We ran r2SCAN meta-GGA on VPdPt2 in I4/mmm and found that its interband imaginary permittivity ε″ at 3 eV is 21 and its interband imaginary permittivity ε″ at 5 eV is 5.6.
We ran r²SCAN+rVV10 on BaInSb in Pnma and found that its average volume per atom is 36.1 Å³/atom.
We ran r2SCAN meta-GGA on monoclinic La2Ti2SiO9 in C2/m and found that its electron DOS effective mass is 7.6 m0, its N_c at 300 K is 5.2e+20 cm⁻³, its energy separation between the two lowest conduction bands is 0.27 eV, its effective hole mass is 4.2 m0, its density of states effective mass of holes is 6.1 m0 and its N_v at 300 K is 3.8e+20 cm⁻³.
We ran r2SCAN meta-GGA on GdPd2Ga in Pnma and found that its magnetic polarization J is 1.16 T and its spin polarisation P(E_F) is -2 %.